Simulation summary

rev-vdW-DF2 predicts that AlH₂[MeC(NMe)2] on RhAl(110) with Al/Rh termination (Me-amd: N,N'-dimethylacetamidinate) has a shortest Al–Rh bond length between adsorbate and surface of 2.47 Å, a d_min(Al_ads-Al_surf) of 2.98 Å, a shortest H–Rh bond length between adsorbate and surface of 1.65 Å, an Al-N bond length of the adsorbed species of 1.92 Å, a maximum C–N bond distance in the adsorbate of 1.45 Å and an Al-C bond length of the adsorbed species of 2.34 Å.
DFT (PBEsol) gives C impurity at the Σ5 (310)[001] symmetric tilt grain boundary in face-centered cubic Rh (one solute atom per 0.91 nm²) (remark: only its sign in r2SCAN was checked against measurements) a Rice-Wang ΔW_sep per solute, no solute migration to a better surface site after cleavage (< 0 embrittling) of -0.48 eV.
DFT (r2SCAN) gives Al on Ru's site in amorphous Ru50Zr50 (mean over sites) (remark: this method missed its lab check; a learned potential made the glass; some hops differ from the host atom's; sites were chosen for an easy hop of the host's atom) an activation energy offset from ruthenium self-diffusion by vacancy hopping (migration energy difference minus vacancy binding energy) of 0.55 eV.
DFT (r2SCAN) predicts that interstitial O in amorphous In-Ga-Zn oxide (In:Ga:Zn = 1:4:1) (at a site where it rests at charge 0 as a peroxide ion, with O bonded to Ga at 1.91 Å, Zn at 1.94 Å, and O bonded to Ga at 1.86 Å, In at 2.26 Å) (remark: a learned potential made the glass; not checked against measurements, and a related check on crystals missed; one site in one model; includes a lasting rearrangement of the glass) has a (0/2−) CTL above the VBM of 0.74 eV.
ωB97X-D3(BJ) predicts that the gas-phase ligand-exchange reaction HfF₄ + TiCl₄ → HfClF₃ + TiCl₃F has a ΔSr(T = 298 K, P = 1 bar) of 23.6 J/(mol K) and a ΣZPE(products) − ΣZPE(reactants) of 0.5 kJ/mol.
DFT (r2SCAN) gives a Zn atom (neighbours O at 1.86, 1.88 and 2.00 Å; nearest metal Zn at 3.00 Å; 1.99 Å from the defect) at an O vacancy (charge +1; the missing O was bonded to 2 In and 2 Zn; nearest metals Zn at 2.0 Å, In at 2.1 Å, In at 2.3 Å, Zn at 2.5 Å and In at 3.2 Å) in amorphous InGaZnO_x (In/Ga/Zn molar ratio 1/1/2) (remark: not checked against measurements; a learned potential made the glass; the isotropic part lacks core polarization; this form is never the stable one in HSE06) an a_iso(⁶⁷Zn) of 38.6 MHz, a smallest-magnitude principal component of the zinc-67 hyperfine interaction of 32.5 MHz, a ⁶⁷Zn hyperfine principal value (intermediate in magnitude) of 35.8 MHz and a largest-magnitude principal component of the zinc-67 hyperfine interaction of 47.4 MHz.
TASK predicts that V_O + F near the interface of a-SiO₂ on a-InGaZnO₄ (model 2) (0.4 Å into the amorphous SiO2 from interface 1) (remark: one site in one model; a metastable level in HSE06; the same calculation in HSE06 missed its lab check) has a (0/-1) charge transition level above the VBM of amorphous InGaZnO₄ of 1.70 eV.
r2SCAN+rVV10 predicts that a regular Al-O bond near the interface of Al2O3 on Al0.25Ga0.75N(0001) (1.6 Å into the amorphous Al2O3 from interface 1, the Ga face, (0001), of Al0.25Ga0.75N against Al2O3, total charge 0, reaction: among the atoms of Al-O + H2O, a step that breaks Ga-O, O-Al, O-Al, Al-O and O-H and forms Ga-O, Al-O, O-H, O-Al, Al-O, Al-O and Al-O) (remark: one path at one site in one model; a more direct path may be much lower; more than one step, with one saddle converged; not checked against measurements) has an energy of the transition state with respect to the neutral site plus free H₂O of 1.73 eV.
PBEsol ΔSCF on r2SCAN+rVV10 geometries predicts that an N atom (bonded to 2 C and Hf, and to Ru of the surface; one of 3 alike) of intact adsorbed Hf(NMe2)4 on adsorbate-free Ru(0001) (coverage 0.99 per nm²) (remark: not checked against measurements) has a ΔBE(N 1s) vs. N bonded to 2 C and Hf in Hf(NMe2)4(g) after adding Φ of the adsorbate-free surface of 0.87 eV.
B2GP-PLYP-D3(BJ)//ωB97X-D3(BJ) gives gaseous ZnEt2(NCMe) (name: (acetonitrile)diethylzinc) (remark: not checked against measurements) a vertical ionization potential of 7.77 eV and an IP_ad of 6.96 eV.
r2SCAN+rVV10 predicts that Ru adatom on free-standing O-doped 1H-WS₂ monolayer (one upper-face S replaced by O) (at the transition state for passing through) has a Δz from the sheet mid-plane (positive upward) of -0.22 Å, a Bader charge of Ru of 0.21 e, an atomic moment of ruthenium by Hirshfeld analysis of 0.00 μ_B, a spin moment of the whole cell (N↑ − N↓) of 0 μ_B, a shortest Ru-S distance of 2.25 Å and a shortest Ru-W distance of 2.33 Å.
RPBE//r2SCAN+rVV10 predicts that the reaction BH3(g) → BH2* + H* (dissociative adsorption; BH2 goes to the Si atom and H to the P atom) at the two atoms of one dimer (bare Si and bare P) on unpassivated, adsorbate-free Si(001) surface, 2×1 (2.36 nm² cell) (remark: r2SCAN+rVV10 missed its lab check on barriers; a lower path may exist) has a barrier height referenced to the adsorbed state of 0.97 eV, a transition state energy with respect to the isolated reactants of -0.27 eV and a barrier for the reverse reaction of 0.48 eV.
PBE0-D3(BJ)//ωB97X-D3(BJ) gives the gas-phase ion-pair formation e⁻ + TeH(iPr) → Te(iPr)⁺ + H⁻ + e⁻ (remark: not checked against measurements) a thermochemical threshold Eth(0 K) of 10.10 eV.
r2SCAN+rVV10 predicts that a Hf atom (in C9H24HfN3; bonded to 3 N, and to 3 O of the surface) of the adsorbed product of the step O-H* + Hf(NEtMe)4 → O-Hf(NEtMe)3* + HNEtMe on (0001)-oriented α-Al₂O₃ with its surface hydroxylated to 15.3 bridging OH per nm² (coverage 0.73 per nm²) (remark: the product may have lower forms) has a minimum Hf–N bond length of 2.06 Å, a largest bond length d(Hf–N) of 2.11 Å, a smallest r(Hf–O) to a substrate atom of 2.08 Å, a longest Hf–O(surf) bond length of 2.36 Å and a z − z(top heavy atom of the adsorbate-free surface) of 1.8 Å.
(RPA+rSE)@PBEsol//r2SCAN+rVV10 predicts that the reaction 1/2 H2(g) → H(surface) on InP (110) surface, bare before adsorption, with 2.7 × 10¹⁴ H atoms/cm² adsorbed (1.47 nm² cell) (remark: r2SCAN+rVV10 missed its lab check on metals) has an avg. reaction energy, zero to current coverage of -0.11 eV.
LAK on r2SCAN geometries predicts that an O atom (bonded to 4 In; to 3 In without the defect; 2.31 Å from the defect) at an O vacancy (charge +2; the missing O was bonded to 4 In; nearest metals In at 2.1 Å, In at 2.2 Å, In at 2.3 Å, In at 2.3 Å and In at 3.4 Å) in non-crystalline In-Zn oxide of metal composition In:Zn = 5:1 (remark: such values missed their lab check; a learned potential made the glass; includes a lasting rearrangement of the glass) has a C_Q(¹⁷O) of 4.10 MHz.
ωB97X-D3(BJ) gives the product complex of the gas-phase ligand exchange ZnCl2 + Zn(C2H5)2 → Zn(C2H5)Cl + Zn(C2H5)Cl (singlet) a Zn–Cl separation for the bond created by the reaction of 2.30 Å and a Mayer bond order (MBO) of the Zn–Cl bond created during the reaction of 0.57.
PBEsol on HSE06 geometries predicts that N-site Si in 2H-AlN (charge 0, spin 1/2, about C1 symmetry, nucleus: Al with 3 N at 1.86 to 1.89 Å and 1 Si at 2.27 Å, 2.27 Å from the atom with the most spin) (remark: the isotropic part lacks core polarization) has a ²⁷Al Fermi contact coupling A_iso of 90.8 MHz and a ²⁷Al anisotropic hyperfine constant b (A∥ = a + 2b) of 16.1 MHz.
LAK on r2SCAN geometries gives an In atom (bonded to 6 O; 3.02 Å from the defect) at interstitial H (charge -1; as H on metal; nearest metals Ga at 1.6 Å, Zn at 2.0 Å, Ga at 2.8 Å, In at 3.0 Å and Ga at 3.3 Å) in amorphous InGaZnO4 (remark: such values missed their lab check, which had only other elements; a learned potential made the glass; usually not the lowest form at this charge; includes a lasting rearrangement of the glass) a ¹¹⁵In quadrupolar coupling constant C_Q of -208 MHz.
PBEsol on HSE06 geometries predicts that a regular Si-Si bond with added F (charge 0; spin moment 1 μB; 0.5 Å into the Si from the interface; nearest its centre are Si at 0.6 Å, O at 1.2 Å and O at 1.9 Å) in a stack of (001)Si/SiO₂ structure (model no. 3) (remark: atoms' shifts narrowly missed their lab check; one small model of the interface; the passivant doesn't stay bonded at the defect; the named bond stays whole, and another breaks) has a defect-induced initial-state Si 2p core-level shift for one atom 3.4 Å from the defect center of 0.14 eV, a defect-induced initial-state O 1s core-level shift for one atom 3.5 Å from the defect center of 0.15 eV, a defect-induced initial-state O 1s core-level shift for one atom 3.7 Å from the defect center of -0.05 eV, a defect-induced initial-state O 1s core-level shift for one atom 3.9 Å from the defect center of 0.04 eV, a defect-induced initial-state Si 2p core-level shift for one atom 4.0 Å from the defect center of 0.05 eV and a defect-induced initial-state Si 2p core-level shift for one atom 4.2 Å from the defect center of 0.33 eV.
r2SCAN + Boltzmann transport with a constant mean free path gives the Pd-Pb-Bi compound Pd₂PbBi [No. 8] (r2SCAN structure, axes c < a < b) (remark: not checked against measurements) a transverse orbital magnetoresistance ratio averaged over three axes for field times mean free path of 100 T nm of 2.7 %, a transverse orbital magnetoresistance ratio averaged over three axes for field times mean free path of 1000 T nm of 53 %, an ordinary (orbital) longitudinal magnetoresistance averaged over three axes at a field–mean-free-path product of 100 T nm of 1.4 % and an ordinary (orbital) longitudinal magnetoresistance averaged over three axes at a field–mean-free-path product of 1000 T nm of 26 %.
transition-state theory on ωB97M-V//r2SCAN+rVV10 predicts that Mo(CO)6 adsorbed on a full inhibitor layer of benzenethiol (bound by PhSH + NH2* → C6H5S* + NH3; 3.4 per nm²) on amorphous Si₃N₄ surface with 4.3 NH₂ nm⁻² and 4.3 NH nm⁻² (1.16 nm² cell, gas at 10 Pa) (remark: not checked against measurements; one patch of a glass that a learned potential made; the slab has a lower form; with estimated vibrations) has a lg θeq for molecular adsorption at 250 °C, with no reactions considered of -8.1.
LAK on r2SCAN geometries predicts that an In atom (neighbours O at 2.06, 2.09, 2.11, 2.11 and 2.23 Å; nearest metal Ga at 2.96 Å; 4.76 Å from the defect) at an O vacancy (charge +1; the missing O was bonded to 1 In and 2 Ga; nearest metals Ga at 1.7 Å, In at 1.9 Å, Ga at 2.5 Å, Ga at 3.3 Å and In at 3.4 Å) in non-crystalline In-Ga oxide of metal composition In:Ga = 1:1 (remark: a learned potential made the glass; this form is never the stable one in HSE06) has a s-like net spin within the atom's PAW radius of 0.001 electrons, a p-projected spin density integrated over the atomic PAW sphere of 0.002 electrons and an on-site d spin population (PAW sphere) of 0.001 electrons.
optB86b-vdW predicts that 1L MoSSe (Se-Mo-S, Se side down) on 1L MoSe₂ in the AbA CbC configuration (sites lettered from the bottom, anions in capitals, strained to a common lattice) (remark: not checked against measurements) has an electrostatic potential of the top vacuum region relative to the bottom one of -735.8 mV, an interlayer shear mode of rigid layers of 12.0 cm⁻¹ and a wavenumber of the rigid-layer breathing mode of 27.9 cm⁻¹.